DFT results

Formula  Space group  Case  Method  Result
L12 FePd3  -  Ni-for-Fe substitution (Ni_Fe), 12.5% Ni doping  r²SCAN  density of states within about 0.4 eV of the Fermi level 0.774 states/eV per atom; spin polarisation near the Fermi level -45.25 %; net spin moment of the cell 31.99 μB; largest spin moment on one atom 3.567 μB
FeMoO4  #216  As-for-O substitution (As_O), site fraction 1/16  r²SCAN  density of states within about 0.4 eV of the Fermi level 0.293 states/eV per atom; spin polarisation near the Fermi level -98.30 %; net spin moment of the cell 17 μB; largest spin moment on one atom 3.519 μB
MgZr3Ni8  Cm  neutral Mg-on-Ni antisite (site 4 of 4), 36-atom cell  TM  density of states within about 0.4 eV of the Fermi level 0.777 states/eV per atom
BaCa2Mg2Sn2  #166  -  r2SCAN+rVV10+SOC  density of states within about 0.4 eV of the Fermi level 0.215 states/eV per atom